Computed values

* zinc manganese indium bromide ZnMnIn$_{2}$Br$_{6}$ [P1]: HSE06 calculated electronic band gap 4.02 eV
* Y-Pd-Ga compound YPd$_{5}$Ga [P4/mmm]: r2SCAN L* 78, colour parameter a* -1, CIE b* -1, C* 2
* manganese cobalt germanide Mn$_{3}$Co$_{4}$Ge [I4/mmm]: r2SCAN reflectivity (450 nm) 54 %, reflectivity (550 nm) 52 %, reflectivity (633 nm) 42 %, reflectivity (650 nm) 40 %
* Ca3In2Ge3 [Cmcm]: r2SCAN Ca 3d PDOS at E$_{F}$ (states/eV/Ca atom) 0.24, In 5s PDOS at E$_{F}$ (states/eV/In atom) 0.039, In 5p PDOS at E$_{F}$ (states/eV/In atom) 0.15, Ge 4s PDOS at E$_{F}$ (states/eV/Ge atom) 0.036, Ge 4p PDOS at E$_{F}$ (states/eV/Ge atom) 0.24